r²SCAN+rVV10 gives CdIn (space group R-3m) a spin polarisation of the current, negative for the minority spin of 0.00 %, a root-mean-square Fermi velocity of 15.13 10⁵ m/s, a lowest plasma frequency of any direction of 7.65 eV, a resistivity times mean free path of 9.4 10⁻¹⁶ Ω m², a resistivity times mean free path, along the best axis of 8.3 10⁻¹⁶ Ω m² and a resistivity times mean free path, along the worst axis of 12.7 10⁻¹⁶ Ω m².